Within r2SCAN meta-GGA, CuAu3 (Pm-3m) is found to have a ⟨γ⟩_Wulff of 1.06 J m⁻², a Wulff area fraction of the main facet family of 43 %, a particle flatness (Wulff model) of 1, an elongation of the Wulff shape of 1, a sphericity of the Wulff shape of 0.96 and an energy of formation for a particle 5 nanometres in size of 0.112 eV atom⁻¹.
Within r2SCAN meta-GGA, trigonal Hf5TlPbB8 (No. 156) is found to have a ⟨γ⟩_Wulff of 0.80 J m⁻², a Wulff area fraction of the main facet family of 78 %, a particle flatness (Wulff model) of 6.59, an elongation of the Wulff shape of 1, a sphericity of the Wulff shape of 0.54 and an energy of formation for a particle 5 nanometres in size of -0.693 eV atom⁻¹.
Within r2SCAN meta-GGA, cubic Rb2NaPO4 (No. 198) (remark: with most of the surface rearranged) is found to have a ⟨γ⟩_Wulff of 0.38 J m⁻², a particle flatness (Wulff model) of 1, an elongation of the Wulff shape of 1 and an energy of formation for a particle 5 nanometres in size of -2.288 eV atom⁻¹.
monoclinic CsLa5Ni12Ge12 (No. 13) was studied in r2SCAN meta-GGA, where its ⟨γ⟩_Wulff equals 0.64 J m⁻², its Wulff area fraction of the main facet family equals 63 %, its particle flatness (Wulff model) equals 3.88, its elongation of the Wulff shape equals 1.02 and its energy of formation for a particle 5 nanometres in size equals -0.479 eV atom⁻¹.
Within r2SCAN meta-GGA, trigonal Li2Sc2Hf5N8 (No. 164) (face: (0 1 5)) is found to have a ⟨γ⟩_Wulff of 0.78 J m⁻², a Wulff area fraction of the main facet family of 65 %, a particle flatness (Wulff model) of 4.29, an elongation of the Wulff shape of 1, a sphericity of the Wulff shape of 0.62 and an energy of formation for a particle 5 nanometres in size of -1.730 eV atom⁻¹.
layered hexagonal MgMoN2 was studied in r2SCAN meta-GGA, where its ⟨γ⟩_Wulff equals 2.70 J m⁻², its Wulff area fraction of the main facet family equals 37 %, its particle flatness (Wulff model) equals 1.01, its elongation of the Wulff shape equals 1, its sphericity of the Wulff shape equals 0.95 and its energy of formation for a particle 5 nanometres in size equals -0.861 eV atom⁻¹.
Within r2SCAN meta-GGA, trigonal Zr4Hg2C3 (No. 164) is found to have a ⟨γ⟩_Wulff of 1.31 J m⁻², a Wulff area fraction of the main facet family of 47 %, a particle flatness (Wulff model) of 1.59, an elongation of the Wulff shape of 1, a sphericity of the Wulff shape of 0.83 and an energy of formation for a particle 5 nanometres in size of -0.606 eV atom⁻¹.
Within r2SCAN+rVV10, cubic Rb2Ba2Te3 (No. 199) is found to have a ⟨γ⟩_Wulff of 0.47 J m⁻², a particle flatness (Wulff model) of 1, an elongation of the Wulff shape of 1, a sphericity of the Wulff shape of 0.98 and an energy of formation for a particle 5 nanometres in size of -1.536 eV atom⁻¹.
Within r2SCAN+rVV10, tetragonal Rb2ZnTe2 (No. 132) is found to have a ⟨γ⟩_Wulff of 0.19 J m⁻², a particle flatness (Wulff model) of 1, an elongation of the Wulff shape of 2.2 and an energy of formation for a particle 5 nanometres in size of -0.938 eV atom⁻¹.
Within r2SCAN+rVV10, NbNF (P4/mmm) (face: (0 0 1)) is found to have a ⟨γ⟩_Wulff of 1.58 J m⁻², a Wulff area fraction of the main facet family of 36 %, a particle flatness (Wulff model) of 1.12, an elongation of the Wulff shape of 1, a sphericity of the Wulff shape of 0.91 and an energy of formation for a particle 5 nanometres in size of -1.945 eV atom⁻¹.
NaSc27Sb6N24 (P31m) (face: (2 -1 8)) was studied in DFT (PBEsol), where its ⟨γ⟩_Wulff equals 0.55 J m⁻², its Wulff area fraction of the main facet family equals 65 %, its particle flatness (Wulff model) equals 4.59, its elongation of the Wulff shape equals 1, its sphericity of the Wulff shape equals 0.60 and its energy of formation for a particle 5 nanometres in size equals -1.721 eV atom⁻¹.
cubic Zr3Ta3C (No. 227) was studied in DFT (PBEsol) (remark: with most of the surface rearranged), where its ⟨γ⟩_Wulff equals 2.17 J m⁻², its Wulff area fraction of the main facet family equals 34 %, its particle flatness (Wulff model) equals 1, its elongation of the Wulff shape equals 1, its sphericity of the Wulff shape equals 0.97 and its energy of formation for a particle 5 nanometres in size equals 0.097 eV atom⁻¹.